{"compound": "the gas-phase dissociative electron attachment e⁻ + MoHF2 → MoHF + F⁻", "method": "CCSD(T)//ωB97X-D3(BJ)", "remark": "not checked against measurements", "minimum energy thermochemically required for the reaction at 0 K [eV]": 2.02}
{"compound": "LaCl2(OH2) + Cl⁺ + 2e⁻ channel in the electron ionization of gas-phase LaCl3(OH2)", "method": "ωB97M-V//ωB97X-D3(BJ)", "remark": "not checked against measurements", "minimum energy thermochemically required for the reaction at 0 K [eV]": 18.58}
{"compound": "dissociative ionization of gas-phase InF2Br by electron impact to give InFBr⁺ + F + 2e⁻", "method": "B2GP-PLYP-D3(BJ)//ωB97X-D3(BJ)", "remark": "not checked against measurements", "minimum energy thermochemically required for the reaction at 0 K [eV]": 12.69}
{"compound": "the gas-phase dissociative electron attachment e⁻ + SbHBr2 → SbHBr⁻ + Br", "method": "B2GP-PLYP-D3(BJ)//ωB97X-D3(BJ)", "remark": "not checked against measurements", "minimum energy thermochemically required for the reaction at 0 K [eV]": 1.08}
{"compound": "dissociative (e,2e) reaction of gas-phase PtI4 leading to atomic I and rearranged PtI3⁺", "method": "ωB97M-V//ωB97X-D3(BJ)", "remark": "not checked against measurements; a ground state's spin is unsure", "minimum energy thermochemically required for the reaction at 0 K [eV]": 9.62}
{"compound": "gas-phase dissociative electron attachment e⁻ + ZnMe(OPh) → Zn(OPh)⁻ + CH3", "method": "ωB97M-V//ωB97X-D3(BJ)", "remark": "not checked against measurements", "minimum energy thermochemically required for the reaction at 0 K [eV]": 0.99}
{"compound": "gas-phase reaction e + Co(SiH3)(CO)4 → SiH3⁺ + Co(CO)4 + 2e", "method": "PBE0-D3(BJ)//ωB97X-D3(BJ)", "remark": "not checked against measurements; the double hybrid and the other functionals disagree", "minimum energy thermochemically required for the reaction at 0 K [eV]": 10.52}
{"compound": "gas-phase dissociative electron attachment e⁻ + MoO(OEt) → Mo(OEt)⁻ + O", "method": "r2SCAN-D4//ωB97X-D3(BJ)", "remark": "not checked against measurements", "minimum energy thermochemically required for the reaction at 0 K [eV]": 6.31}
{"compound": "dissociative ionization of gas-phase NbI3 by electron impact to give NbI2⁺ + I + 2e⁻", "method": "ωB97M-V//ωB97X-D3(BJ)", "remark": "not checked against measurements; includes a large, rough spin-orbit shift", "minimum energy thermochemically required for the reaction at 0 K [eV]": 10.56}
{"compound": "gas-phase dissociative ionization e⁻ + SiH(OEt)2 → Si(OEt)2⁺ + H + 2 e⁻", "method": "ωB97M-V//ωB97X-D3(BJ)", "remark": "not checked against measurements", "minimum energy thermochemically required for the reaction at 0 K [eV]": 9.93}
{"compound": "dissociative electron attachment to gas-phase Si(SiCl3)Cl yielding Cl⁻ and Si(SiCl3)", "method": "PBE0-D3(BJ)//ωB97X-D3(BJ)", "remark": "not checked against measurements", "minimum energy thermochemically required for the reaction at 0 K [eV]": 0.58}
{"compound": "H⁻ + BH2(CO)⁺ ion-pair channel of gas-phase BH3(CO) under electron impact", "method": "ωB97M-V//ωB97X-D3(BJ)", "remark": "not checked against measurements", "minimum energy thermochemically required for the reaction at 0 K [eV]": 11.13}
{"compound": "S2Cl2(g) + e⁻ → SCl⁻(g) + SCl(g)", "system": "parent molecule: disulfur dichloride", "method": "PBE0-D3(BJ)//ωB97X-D3(BJ)", "remark": "not checked against measurements", "minimum energy thermochemically required for the reaction at 0 K [eV]": 0.32}
{"compound": "fragmentation of gaseous GeO(OH) into GeO and OH⁻ upon electron capture", "method": "CCSD(T)//ωB97X-D3(BJ)", "remark": "not checked against measurements", "minimum energy thermochemically required for the reaction at 0 K [eV]": -0.24}
{"compound": "the gas-phase dissociative ionization e⁻ + ScOCl → ScCl⁺ + O + 2 e⁻", "method": "CCSD(T)//ωB97X-D3(BJ)", "remark": "not checked against measurements; a large triples correction", "minimum energy thermochemically required for the reaction at 0 K [eV]": 13.78}
{"compound": "gas-phase dissociative ionization e⁻ + RuCp(SiH3)(CO) → RuCp(SiH3) + CO⁺ + 2 e⁻", "method": "ωB97M-V//ωB97X-D3(BJ)", "remark": "not checked against measurements", "minimum energy thermochemically required for the reaction at 0 K [eV]": 16.86}
{"compound": "the gas-phase dissociative ionization e⁻ + SiF3Cl → SiF3 + Cl⁺ + 2 e⁻", "method": "r2SCAN-D4//ωB97X-D3(BJ)", "remark": "not checked against measurements", "minimum energy thermochemically required for the reaction at 0 K [eV]": 17.95}
{"compound": "the gas-phase dissociative electron attachment e⁻ + GeMe3Br → GeMe3 + Br⁻", "method": "CCSD(T)//ωB97X-D3(BJ)", "remark": "not checked against measurements", "minimum energy thermochemically required for the reaction at 0 K [eV]": 0.62}
{"compound": "gas-phase dissociative ionization e⁻ + Sn(OMe)4 → Sn(OMe)3 + OCH3⁺ (rearranged) + 2 e⁻", "method": "ωB97M-V//ωB97X-D3(BJ)", "remark": "not checked against measurements", "minimum energy thermochemically required for the reaction at 0 K [eV]": 10.22}
{"compound": "gas-phase dissociative electron attachment e⁻ + AlF3(NHMe2) → AlF2(NHMe2) + F⁻", "method": "B2GP-PLYP-D3(BJ)//ωB97X-D3(BJ)", "remark": "not checked against measurements", "minimum energy thermochemically required for the reaction at 0 K [eV]": 3.81}
{"compound": "dissociative attachment process e + C3F6 → F + CF3CFCF⁻ in the gas phase", "system": "parent molecule: hexafluoropropene", "method": "r2SCAN-D4//ωB97X-D3(BJ)", "remark": "not checked against measurements", "minimum energy thermochemically required for the reaction at 0 K [eV]": 2.76}
{"compound": "gas-phase dissociative ionization e⁻ + MgH(NEtMe) → Mg(NEtMe) + H⁺ + 2 e⁻", "method": "PBE0-D3(BJ)//ωB97X-D3(BJ)", "remark": "not checked against measurements", "minimum energy thermochemically required for the reaction at 0 K [eV]": 16.44}
{"compound": "gas-phase dissociative ionization e⁻ + WOCl4(PMe3) → WCl4(PMe3) + O⁺ + 2 e⁻", "method": "ωB97M-V//ωB97X-D3(BJ)", "remark": "not checked against measurements", "minimum energy thermochemically required for the reaction at 0 K [eV]": 19.03}
{"compound": "dissociative ionization of gas-phase SnFI by electron impact to give SnF⁺ + I + 2e⁻", "method": "r2SCAN-D4//ωB97X-D3(BJ)", "remark": "not checked against measurements", "minimum energy thermochemically required for the reaction at 0 K [eV]": 10.20}